First-principles data

tetragonal Cu2AsO4 in I4_1/amd, Si_As center, on 1 of 4 sublattice sites; r2SCAN meta-GGA; DOS near EF (about ±0.4 eV) 0.276 states/eV per atom; degree of spin polarisation around EF -99.75 %; net spin magnetization integrated over the cell 5 μ_B; largest local magnetic moment (spin contribution) 0.478 μ_B
WP2 in C2/m, neutral C interstitial, 36-atom cell; BEEF-vdW; DOS near EF (about ±0.4 eV) 0.304 states/eV per atom
trigonal Rh5Co7 in P3m1, Ag_Rh center (site 4 of 5), 20% Ag substitution; TM; DOS near EF (about ±0.4 eV) 1.060 states/eV per atom; degree of spin polarisation around EF -25.61 %; net spin magnetization integrated over the cell 14.29 μ_B; largest local magnetic moment (spin contribution) 1.956 μ_B
cubic YbIr2 in Fd-3m, Lu_Yb center, on 1 of 8 sublattice sites; HSE06 hybrid DFT; DOS near EF (about ±0.4 eV) 0.490 states/eV per atom
rhombohedral Pt6Ga8Si in R-3; r²SCAN+SOC; DOS near EF (about ±0.4 eV) 0.210 states/eV per atom
rhombohedral Ti3Nb2Al2C3 in R3m, neutral V_C center (site 2 of 3), 40 atoms/cell; r²SCAN+D3(BJ); DOS near EF (about ±0.4 eV) 0.388 states/eV per atom
Sr2Bi3 in C2/m; HSE06 hybrid DFT; DOS near EF (about ±0.4 eV) 0.334 states/eV per atom
orthorhombic Sr3PdP4 in Immm, Ba_Sr center (8-fold site), on 1 of 12 sublattice sites; DFT-LDA; DOS near EF (about ±0.4 eV) 0.326 states/eV per atom
NiPS in Pca21, neutral Ni vacancy, 24-atom cell; HSE06 hybrid DFT; DOS near EF (about ±0.4 eV) 0.341 states/eV per atom
orthorhombic Sr2HfPt4Ge3 in C222, Ir_Pt center (site 1 of 3), on 1 of 12 sublattice sites; r2SCAN meta-GGA; DOS near EF (about ±0.4 eV) 0.529 states/eV per atom
Y2Ir4Ge3Si in P-4m2; r2SCAN meta-GGA; DOS near EF (about ±0.4 eV) 0.447 states/eV per atom
rhombohedral RuPtAl4 in R-3m; GGA-PBEsol; DOS near EF (about ±0.4 eV) 0.453 states/eV per atom